Calculated properties

- hexagonal Mg4Nb2Se9 in P63/m: evGW0@PBEsol calculated band gap 2.11 eV
- tetragonal Y2ScInN4 in I-4m2: r²SCAN calculated band gap 1.23 eV
- rhombohedral indium(III) sulfide in R-3c, -0.5% [11-20] uniaxial strain: HSE06 calculated band gap 1.49 eV [expt.: unstrained In2S3 (β, I41/amd): band gap = 2.1 eV (indirect)]
- orthorhombic Co3Ga in Cmcm, keeping the Co3Si lattice: HSE06 (remark: doubtful: it relaxed to a cell whose proportions differ from the given one's by over 8%) calculated band gap 0.00 eV
- CuAl2O4 in Fd-3m, +1% uniaxial strain along [001]: PBEsol+DMFT (remark: doubtful: the run may have ended in a false, metastable or unconverged electronic or spin state) calculated band gap 4.43 eV
- monoclinic C10H4F3NO2S in P21/c, under an applied pressure of 4 GPa: HSE06+D3(BJ) calculated band gap 3.68 eV
- InNiSb in F-43m: HSE12s calculated band gap 0.00 eV
- SnGe in C2/m, +0.8% biaxial strain in the (001) plane: EV93 calculated band gap 0.00 eV
- hexagonal SnMg2F6 in P-62m, +0.5% [0001] uniaxial strain: PBE0@PBE calculated band gap 5.93 eV
- rhombohedral KIBr2 in R-3m: HSE06 calculated band gap 2.93 eV
- KP6 in Pm-3m: HSE06 calculated band gap 0.00 eV
- HgZn2Te3 in Cm, Imm2 order: r²SCAN calculated band gap 0.87 eV
- YbMnIn5 in P4/mmm: PBEsol (remark: 4f levels left out) calculated band gap 0.00 eV
- monoclinic MgV2O2F8 in C2/m, under an applied pressure of 1 GPa: rev-vdW-DF2 calculated band gap 3.18 eV
- BeZnSiGeAs4 in C2, I-4 order: HSE06 calculated band gap 1.38 eV
- trigonal Co9AuSn2 in P-3m1: HSE06 calculated band gap 0.00 eV